DFT results

interstitial N at the (113) twin boundary in C54 TiSi2 (1.4 solute atoms per nm², with a the shortest axis and c the longest) was studied in r²SCAN, where its minimum N–Si separation equals 1.82 Å, its minimum N–Ti separation equals 1.99 Å, its Bader charge on the nitrogen solute equals -2.06 e and its normal expansion relative to the clean grain boundary equals 0.06 Å.